Simulation summary

formula  symmetry  case  theory  remark  substitutional energy [eV]
Ga5P2As3  R3m  P-site C (site 2 of 2), sublattice concentration 1/8  DFT-PBEsol  -  2.84
Pb2SnSe3  P-3m1  Sn-site Bi, sublattice concentration 1/4  DFT-PBEsol  doubtful: it includes the strain energy of another functional's geometry  0.53
mattagamite (cobalt ditelluride)  -  Co-site Cu, sublattice concentration 1/8  MACE-MPA-0 (machine-learned potential)  -  0.64
B1 tin carbide  -  Sn-site Ga, sublattice concentration 1/16  SevenNet-l3i5 (machine-learned potential)  -  -0.28
columbite titanium dioxide  -  O-site N, sublattice concentration 1/16  SevenNet-0 (machine-learned potential)  -  4.38
LaAgPb5  P4/mmm  Hf substituting for La, 1 in 4  MACE-MPA-0 (machine-learned potential)  -  2.77
CuAl  P-6m2  Cu-site Pb, sublattice concentration 1/18  SevenNet-0 (machine-learned potential)  doubtful: it relaxed to a cell whose proportions differ from the given one's by over 8%  1.69
GaAl3N2As2  R3m  N-site Si (next to 3 Al and 1 Ga), sublattice concentration 1/8  DFT-PBEsol  doubtful  1.86
GeSi3  P3m1  Si-site P (next to 1 Ge and 3 Si), sublattice concentration 1/27  MS2  doubtful: it includes the strain energy of another functional's geometry  0.41
KNa4Cl5  C2/m  Na-site Cd (site 1 of 2), sublattice concentration 1/12  DFT-r2SCAN  -  3.48
Mg3Sb2  P-3m1  Li substituting for Mg (7-fold site), 1 in 27  PBEsol+D3(BJ)-ATM  -  0.02
Ge7Si  P3m1  Al substituting for Si, 1 in 4  DFT-PBEsol  doubtful  0.24
Hf2Sn2Se3S5  P1  S-site P (site 1 of 5), sublattice concentration 1/10  r2SCAN+rVV10  doubtful: it includes the strain energy of another functional's geometry  2.92
CdHg3Te4  P-43m  Cd-site Li, sublattice concentration 1/4  DFT-PBE  -  -0.21
AlGa2P2As  Imm2  N substituting for P (next to 2 Al and 2 Ga), 1 in 10  DFT-PBE  -  0.52
MgZn2O3  Pmm2  Mg-site La, sublattice concentration 1/8  DFT-PBEsol  -  -0.26
Ge  P-3m1  Sn substituting for Ge, 1 in 36  LAK  doubtful: it includes the strain energy of another functional's geometry  0.37
Ba2HfZrO6  P4/mmm  P substituting for O (next to 2 Zr), 1 in 18  DFT-r2SCAN  doubtful: it includes the strain energy of another functional's geometry  8.05
BeHgZn2Te4  Pmm2  Te-site Br (next to 2 Be and 2 Hg), sublattice concentration 1/16  PET-OMat-S (machine-learned potential)  -  -0.06
body-centered cubic gold  -  Ta at a substitutional site, sublattice concentration 1/32  PET-MAD-S 1.6 (machine-learned potential)  -  0.20
boron arsenide (BAs)  -  B-site Ge in a sheet, sublattice concentration 1/16  SevenNet-0 (machine-learned potential)  -  -0.88
Sb2SeSTe  P2/m  Sb-site Al (next to 2 S, 1 Se and 3 Te), sublattice concentration 1/16  DFT (LDA)  doubtful: it includes the strain energy of another functional's geometry  -1.15
germanium carbide (GeC)  Cm  Ge-site Al (site 5 of 5), sublattice concentration 1/15  DFT-r2SCAN  -  0.00
In3GaAl3As7  Cm  As-site S (site 3 of 7), sublattice concentration 1/21  PET-OMat-S (machine-learned potential)  -  -0.11
GeSb2S2Te2  R3m  Mg substituting for Sb (next to 3 S and 3 Te), 1 in 8  PET-OMat-S (machine-learned potential)  doubtful: it includes the strain energy of another functional's geometry  -2.02
SnGe3SSe3  Pm  Ge-site Bi (next to 1 S and 2 Se), sublattice concentration 1/12  SevenNet-l3i5 (machine-learned potential)  doubtful: it includes the strain energy of another functional's geometry  -0.07
InGaAlAs3  Pmm2  Al-site Ge, sublattice concentration 1/4  SevenNet-0 (machine-learned potential)  -  1.10
CoNi2S4  Fddd  Co-site Al, sublattice concentration 1/4  optB88-vdW  doubtful: it includes the strain energy of another functional's geometry  -0.86
NiCuAl4  P3m1  Si substituting for Al (next to 3 Ni), 1 in 16  DFT (LDA)  doubtful: it includes the strain energy of another functional's geometry  0.07
chromium trioxide (CrO3)  Ama2  O-site Cl (site 2 of 3), sublattice concentration 1/24  PBE+D3(BJ)  -  0.73
Al3InN4  P-43m  Cd substituting for In, 1 in 4  SevenNet-l3i5 (machine-learned potential)  -  1.86
YB6  Pm-3m  Lu substituting for Y, 1 in 8  PET-MAD-S 1.6 (machine-learned potential)  -  0.74